RPBE run on Zr adatom on the Al/Zr-terminated L1_2-Zr3Al(100) surface, lowest-energy surface reconstruction found within the (1×1) cell (remark: the same calculation in r2SCAN missed its lab check on pure metals' adatoms; its lowest form is Zr on Al's site plus Al adatom) finished: migration energy Em = 1.12 eV, ΔEf + ΔEm for diffusive transport, stoichiometric crystal at 300 °C = 2.30 eV, migration barrier counted from the lowest metastable state on its path = 0.80 eV